Relaxed structures from a DFT study of the gas-phase protolysis Rh(EtCp)(CO)2 + CH3CH2OH → Rh(CH3CH2O)(CO)2 + EtCpH; EtCpH: 1-ethylcyclopentadiene

They can include metastable forms and fragments. Learned potentials proposed many of the starting structures.

The products' complex (11 C, 15 H, 3 O and 1 Rh atoms, singlet), relaxed in ωB97X-D3(BJ):
30
pbc="F F F"
Rh 1.843 1.309 0.387
C -2.768 -1.911 -0.106
H -3.424 -2.454 -0.803
H -3.263 -1.888 0.878
H -1.837 -2.491 -0.002
C -2.482 -0.501 -0.614
H -3.428 0.043 -0.786
H -1.984 -0.546 -1.599
C -1.607 0.323 0.28
C -1.294 1.764 -0.018
H -2.189 2.394 0.144
C -0.252 2.121 1.013
H 0.017 3.151 1.255
C -0.116 1.041 1.865
H 0.405 1.047 2.826
C -0.946 -0.065 1.397
H -0.963 -1.055 1.853
C 2.616 2.308 1.757
O 3.079 2.917 2.609
C 3.537 0.831 -0.269
O 4.571 0.553 -0.657
C 1.532 -1.987 -0.864
H 2.282 -1.805 -0.076
H 0.581 -2.232 -0.366
H 1.855 -2.861 -1.455
C 1.362 -0.75 -1.743
H 0.633 -0.982 -2.547
H 2.321 -0.533 -2.261
O 0.884 0.357 -1.039
H -0.962 1.902 -1.057
